Computed values

Formula & Symmetry & Case & Functional & Remark & Result \\
\hline
GaAs & - & defect pair of a substitutional Si impurity at the Ga site and a Ga vacancy defect, charge -2, Cs symmetry, local vibrational mode: the 2nd highest of 3 & r²SCAN & - & isotopic shift Δν in the harmonic approximation (³⁰Si relative to ²⁸Si at the Si atom of the defect) -9.7 1/cm \\
monoclinic HfO2 & - & defect pair of a substitutional Nb impurity at the Hf site and a H interstitial, charge -1, C1 symmetry, local vibrational mode: the 3rd highest of 3 & r²SCAN & - & ¹⁶O → ¹⁸O isotope shift of the harmonic frequency for a nearby O atom -4.9 1/cm \\
4H-SiC & No. 186 & defect pair of a substitutional B impurity at the C site and a F interstitial, 4H polytype, charge +1, Cs symmetry, local vibrational mode: the 2nd highest of 2, in a phonon gap & r²SCAN & its lab check passed, but had no case like this & Δω_harm (¹¹B→¹⁰B at defect B) 5.3 1/cm \\
HfZrO4 & Pc & C on O's site next to a vacancy of O, polar orthorhombic phase, Hf and Zr in alternate (001) planes, charge +2, at a 3-fold site of O, C1 symmetry, local vibrational mode: the only one, an asymmetric Zr-C-Hf stretch & r²SCAN & its lab check passed, but had no case like this; may lie within the host's longitudinal optical band & ¹²C→¹³C isotope shift of the harmonic frequency for the defect's C atom -25.2 1/cm; change in harmonic vibrational frequency on ¹⁸O labelling of one ¹⁶O lying 1.57 Å from the C of the defect -2.1 1/cm \\
InP & - & defect pair of a substitutional O impurity at the P site and a substitutional Si impurity at the In site, charge 0, Cs symmetry, local vibrational mode: the 5th highest of 8, mostly of atoms other than the defect's O and Si, in a phonon gap & r²SCAN & its lab check passed, but had no case like this & harmonic ¹⁶O → ¹⁸O isotope shift for the defect O atom -0.8 1/cm; isotopic shift Δν in the harmonic approximation (³⁰Si relative to ²⁸Si at the Si atom of the defect) -0.3 1/cm \\
diamond-cubic Ge & Fd-3m & B on Ge's site next to Si on Ge's site, at the measured lattice, charge -1, C3v symmetry, local vibrational mode: the 2nd highest of 4, 2-fold degenerate & r²SCAN & - & Δω_harm (¹¹B→¹⁰B at defect B) 23.4 1/cm \\
ZnO & - & substitutional S impurity at the O site, charge 0, C3v symmetry, local vibrational mode: the 2nd highest of 2, mainly a stretch of Zn-S, in a phonon gap & r²SCAN & its lab check passed, but had no case like this & vibrational isotope shift Δν in the harmonic approximation with the defect's S changed from ³²S to ³⁴S -6.9 1/cm \\
cubic Y2O3 & Ia-3 & Al on Y's site next to a vacancy of O, charge -2, C1 symmetry, local vibrational mode: the highest of 2, mainly a stretch of O-Al & r²SCAN & its lab check passed, but had no case like this; may lie within the host's longitudinal optical band & change in harmonic vibrational frequency on ¹⁸O labelling of one ¹⁶O lying 1.83 Å from the Al of the defect -7.1 1/cm \\
zinc blende Si0.5Ge0.5 & - & defect pair of a substitutional B impurity at the Ge site and a Si vacancy defect, an ordered alloy, charge +1, C3v symmetry, local vibrational mode: the highest of 4, 2-fold degenerate & r²SCAN & - & Δω_harm (¹¹B→¹⁰B at defect B) 26.1 1/cm \\
wurtzite GaN & P63mc & Li on Ga's site next to Si on Ga's site, charge 0, Cs symmetry, local vibrational mode: the 4th highest of 11, mainly a stretch of N-Si & r²SCAN & may lie within the host's longitudinal optical band & isotopic shift Δν in the harmonic approximation (³⁰Si relative to ²⁸Si at the Si atom of the defect) -4.4 1/cm \\
2H-MoS2 & P63/mmc & C on S's site next to C on S's site, 2H polytype, at the measured lattice, charge 0, D3h symmetry, local vibrational mode: the 3rd highest of 5, shared by the defect's C and C, 2-fold degenerate & r²SCAN & - & Δω_harm (¹²C→¹³C at both defect C atoms) -24.3 1/cm \\
alpha-SnO & - & defect pair of an O vacancy defect and a H interstitial, charge +1, Cs but nearly D2d symmetry, local vibrational mode: the highest of 3 & r²SCAN & the H fills the vacancy & Δω_harm (H→D at the defect) -233.9 1/cm; harmonic H/D frequency ratio with the defect's H replaced by D 1.365 \\